DFT results

PBEsol+DMFT run on tetragonal Fe6GaGe in #123 finished: long-time d-shell moment in the paramagnet (maximum over sites) = 1.809 Bohr magnetons, instantaneous d-shell moment (maximum over sites) = 2.341 Bohr magnetons
PBEsol+DMFT run on tetragonal FeCuGa2 in #123 finished: long-time d-shell moment in the paramagnet (maximum over sites) = 1.052 Bohr magnetons, instantaneous d-shell moment (maximum over sites) = 1.916 Bohr magnetons, quasiparticle mass enhancement = 2.676
PBEsol+DMFT run on monoclinic FeRu2 in #11 finished: long-time d-shell moment in the paramagnet (maximum over sites) = 0.996 Bohr magnetons, instantaneous d-shell moment (maximum over sites) = 2.097 Bohr magnetons, quasiparticle mass enhancement = 1.834
PBEsol+DMFT run on MnNi2Ga in P4/mmm (remark: not the ground state) finished: long-time d-shell moment in the paramagnet (maximum over sites) = 3.348 Bohr magnetons, instantaneous d-shell moment (maximum over sites) = 3.530 Bohr magnetons
PBEsol+DMFT run on rhombohedral Zr2OsCo in #166 (remark: not the ground state) finished: long-time d-shell moment in the paramagnet (maximum over sites) = 0.725 Bohr magnetons, instantaneous d-shell moment (maximum over sites) = 1.550 Bohr magnetons, quasiparticle mass enhancement = 2.063
PBEsol+DMFT run on CoNi2Hg in P4/mmm finished: long-time d-shell moment in the paramagnet (maximum over sites) = 1.540 Bohr magnetons, instantaneous d-shell moment (maximum over sites) = 1.828 Bohr magnetons
PBEsol+DMFT run on hexagonal Ni3C in #182 finished: long-time d-shell moment in the paramagnet (maximum over sites) = 0.071 Bohr magnetons, instantaneous d-shell moment (maximum over sites) = 1.054 Bohr magnetons, quasiparticle mass enhancement = 1.371
PBEsol+DMFT run on tetragonal Fe5Pt3 in #119 finished: long-time d-shell moment in the paramagnet (maximum over sites) = 2.431 Bohr magnetons, instantaneous d-shell moment (maximum over sites) = 2.713 Bohr magnetons